r²SCAN gives a (10-10)-oriented hexagonal MgGa2 surface (P63/mmc, #194) (top layer Mg, then Ga) a workfunction of 3.5 eV.
r²SCAN predicts that a (0 0 1)-oriented tetragonal Sr4Mg3Ag surface (P4/mmm, #123) (top layer Mg, then Sr, Mg, Sr and Ag) has a workfunction of 3.4 eV.
r2SCAN+rVV10 gives the (001) surface of BiInS2 (C2/m) (ending in Bi over S) a workfunction of 4.0 eV.
r²SCAN predicts that a (1 1 0)-oriented monoclinic Y5Ru2 surface (C2/c, #15) (top layer Y, then Ru) has a workfunction of 2.9 eV.
r²SCAN gives a (1 0 0)-oriented Heusler Co2TaGa surface (top layer 2 Co, then TaGa) a workfunction of 4.2 eV.
r²SCAN predicts that the (001) surface of CoRhAs (Pnma) (ending in Rh over As) has a workfunction of 4.5 eV.
r²SCAN gives a (1 0 1)-oriented tetragonal Zr2PdH2 surface (I4/mmm, #139) (top layer H, then Zr) a workfunction of 3.8 eV.
r²SCAN predicts that a (01-12)-oriented rhombohedral Zr2Co3Ir surface (R-3m, #166) (top layer a half layer of Co, then Zr) has a workfunction of 3.9 eV.
r²SCAN predicts that a (0 0 1)-oriented orthorhombic BaZnGa2Si surface (Imm2, #44) (top layer a half layer of Ba, then Ga) has a workfunction of 2.2 eV.
r²SCAN predicts that the (100) surface of BaAg2In5 (Immm) (ending in BaAg2In5 over BaAg2In5) has a workfunction of 3.9 eV.
r²SCAN gives a (1 0 0)-oriented tetragonal Cr3SnN surface (P-4m2, #115) (top layer Cr2N, then CrSn) a workfunction of 3.8 eV.
r²SCAN predicts that a (0 0 1)-oriented tetragonal Sr5Ag2Zn surface (I4/mcm, #140) (top layer 2 Sr, then SrAg2) has a workfunction of 2.6 eV.
r²SCAN predicts that the (010) surface of YZr3N4 (Cmmm) (ending in YZrN2 over Zr2N2) has a workfunction of 1.6 eV.
r²SCAN predicts that the (001) surface of Sr3CaIr2O9 (P21/c) (ending in O over O, O, O and Sr2Ir2) has a workfunction of 4.6 eV.
r2SCAN+U predicts that a (1 0 0)-oriented orthorhombic MgNiO3 surface (Pnma, #62) (top layer 2 O, then Mg) has a workfunction of 6.7 eV.
r²SCAN predicts that a (10-11)-oriented hexagonal Zr5MnSb3 surface (P-62m, #189) (top layer Zr, then Sb) has a workfunction of 3.6 eV.
r²SCAN gives a (1 0 0)-oriented tetragonal Sc4Cu3Ag surface (P4/mmm, #123) (top layer Cu3Ag, then 4 Sc) a workfunction of 4.2 eV.
r2SCAN+rVV10 gives a (0001)-oriented rhombohedral RbYbS2 surface (R-3m, #166) (top layer a half layer of Rb, then S) a workfunction of 1.4 eV.
Experiment gives Au (phase not stated) a work function of 5.1 eV (measured in UHV). r²SCAN predicts that a (0001)-oriented hcp Au surface (top layer Au, then Au) has a workfunction of 5.2 eV.
r²SCAN predicts that a (11-20)-oriented hexagonal Zr6TiBi2 surface (P-62m, #189) (top layer Zr, then 2 Zr and TiBi2) has a workfunction of 3.4 eV.
r²SCAN predicts that a (1 0 0)-oriented cubic ordered Na5.5Li2.5Ba7N3 surface (F-43m, #216) (top layer N, then 4 Ba) has a workfunction of 2.1 eV.
r²SCAN predicts that a (1 0 0)-oriented tetragonal ordered Ba1.5Ca0.5Zn surface (P4mm, #99) (top layer a half layer of Ba2Zn, then BaCaZn) has a workfunction of 2.8 eV.
r²SCAN predicts that the (11-20) surface of Ti2W5 (R-3m) (ending in Ti2W5 over Ti2W5) has a workfunction of 4.8 eV.
r²SCAN gives a (1 0 1)-oriented orthorhombic MnB4 surface (Pnnm, #58) (top layer B, then B and Mn) a workfunction of 4.9 eV.
r2SCAN+rVV10 predicts that a (0 0 1)-oriented tetragonal AgCuZnGeTe4 surface (I-4, #82) (top layer 2 Te, then ZnGe) has a workfunction of 4.9 eV.
r²SCAN gives a (10-11)-oriented hexagonal SrZnSi surface (P63/mmc, #194) (top layer Zn, then Si) a workfunction of 3.7 eV.
r²SCAN gives the (101) surface of DyB2C2 (P4/mbm) (ending in BC over BC) a workfunction of 4.0 eV.
r²SCAN gives a (1 0 1)-oriented tetragonal In2IrO6 surface (P42/mnm, #136) (top layer InO, then O) a workfunction of 5.7 eV.
r²SCAN gives a (1 0 -1)-oriented monoclinic NbRh surface (P2/m, #10) (top layer a half layer of Nb, then Rh) a workfunction of 4.4 eV.
r²SCAN gives a (1 1 1)-oriented cubic CmPt2 surface (Fd-3m, #227) (top layer Cm, then Pt) a workfunction of 3.7 eV.
r²SCAN predicts that the (10-11) surface of Ag2NiCr3Se8 (R-3m) (ending in Ag over 3 Se) has a workfunction of 5.8 eV.
r²SCAN predicts that a (0 0 1)-oriented tetragonal SrAu2InAl surface (P4/nmm, #129) (top layer Au, then Sr) has a workfunction of 3.7 eV.